Formula, Symmetry, System, Functional, Result
Ca6Se3O2, "C2/m, no. 12", "(001) plane strained biaxially by +1%, remaining dimensions unchanged", r2SCAN meta-GGA, strain energy Es 1.854 meV/atom; average of the two in-plane principal stresses (tension taken as positive) 1.278 GPa
RbCoSe2, "I-4m2, no. 119", -, DFT-LDA, cell volume per atom 23.3 A^3/atom
TaZrVN3, "P3, no. 143", at the lattice parameters of TaNbVN3, DFT (PBEsol), electronic density of states near the Fermi level (within about 0.4 eV) 0.326 states/eV per atom
AgMgVSO3, P1, -, r²SCANh, computed minimum direct band gap 2.924 eV
CaLaAgGa, "F-43m, no. 216", -, WC, electronic density of states near the Fermi level (within about 0.2 eV) 0.690 states/eV per atom; ⟨vF⟩ 4.357 10⁵ m/s
NaGaSnO4, "I-4, no. 82", -, HSE06 hybrid DFT, average electron effective mass 0.41 m0
β-Co2As2O7, "C2/m, no. 12", external pressure of 5 GPa, TM, magnetization M 0.55 μB/atom
HgTl2PbCl4, C2/m, "-3% biaxial strain in the (100) plane, other dimensions held", r²SCAN0, computed electronic band gap 2.94 eV